First-principles data

model SiOCH: methylated a-SiO2, 2.8 Si-CH3 nm⁻², 1.4 OH nm⁻², pentanenitrile adsorbed, simulation cell cross-section 1.45 nm²; rev-vdW-DF2//r2SCAN+rVV10 (remark: not checked against measurements; one patch of a glass that a learned potential made; the slab may have a lower form); E_ads of the molecule (negative = bound) -0.85 eV